At the r2SCAN + SOC level, MnIrPd6 in Fm-3m, #225 shows a Mn orbital moment for magnetization along the c axis of 0.015 Bohr magnetons, an Ir orbital moment for magnetization along the c axis of 0.051 Bohr magnetons, a m_orb(Mn) for M ∥ a of 0.016 Bohr magnetons and a m_orb(Ir) for M ∥ a of 0.037 Bohr magnetons.

According to r2SCAN with HSE06 band edges, a lithium antisite on the niobium site in Li4TaNb3O12 in R3, #146 (on the 3a site, fractional coordinates 0, 0, 0.11) (remark: further charges may be stable) has a (+2/+1) thermodynamic transition level above the valence band edge of 0.07 eV and a (+2/+1) thermodynamic transition level below the conduction band edge of 4.97 eV.

At the r2SCAN meta-GGA level, AlGaN2 (000-1) covered by Er3Si5 shows an energy per unit interface area of 0.73 J/m².

According to r2SCAN + SOC, Fe3Pd2Pt in Cmmm, #65 has a MAE/V of 2.35 MJ/m³, a MCA energy of 0.40 meV per magnetic atom, a μ₀H_a of 3.9 T, a magnetic hardness parameter of 1.15 and a theoretical maximum energy product of 445 kJ/m³.

According to r2SCAN meta-GGA, BaAuInSn2 in Imm2 has a magnitude of the Au quadrupole coupling constant of 37.4 MHz and a max. NQR freq. (Au) of 20.8 MHz.

At the r2SCAN+rVV10 with HSE06 band edges level, the fcc Pb (110)/sillenite Bi12GeO20 (110) contact (remark: this method failed a lab check: a barrier's change between two metals on one substrate) shows an electron Schottky barrier of 0.62 eV.

At the r2SCAN+rVV10 level, gold-197 Mössbauer spectra of AuBi2 in P-3m1, #164 shows a quadrupole splitting (QS) at the Au site of 0.72 mm/s, an electric field gradient Vzz at Au of 6.82 ×10²¹ V/m² and a (Vxx − Vyy)/Vzz at the Au site of 0.00.

At the r2SCAN meta-GGA level, La2ScAgO in P4/mmm, #123 shows a shear modulus of 27.4 GPa, an E of 72.7 GPa, a Poisson coefficient of 0.32, a bulk modulus B of 64.8 GPa and a universal anisotropy index A^U of 1.0.